Computed values

crystal; symmetry; system; theory; remark; result
CrB-type ZrAl; Cmcm; (110) top surface, current in that plane and perpendicular to [001], single crystal with fully diffuse surfaces; r2SCAN + a Boltzmann size-effect model; "not checked against measurements; its bulk resistivity comes from a calculation that missed its lab check"; "ρ_film (5 nm, 295 K) 75.1 micro-ohm cm; ρ_film (10 nm, 295 K) 60.5 micro-ohm cm; ρ_film (20 nm, 295 K) 53.3 micro-ohm cm"
gas-phase reaction BiMeCl2 → BiCl2 + Me; -; -; PBE0-D3(BJ); not checked against measurements; "bond strength as the dissociation enthalpy at T = 298 K 207.1 kJ mol⁻¹; ΔS(298 K, 1 bar) for the reaction 149 J/(mol K)"